Computed values

hexagonal La5Sb3Br (space group P6_3/mcm, No. 193) by r2SCAN+rVV10 → main component Vzz of the EFG tensor at Sb 5.46 ×10²¹ V/m², asymmetry parameter η of the Sb EFG tensor 0.17, Sb quadrupolar coupling constant CQ (absolute value) 71.7 MHz, Sb NQR frequency ν_NQR (highest line) 21.4 MHz, main component Vzz of the EFG tensor at Br -5.38 ×10²¹ V/m², asymmetry parameter η of the Br EFG tensor 0.00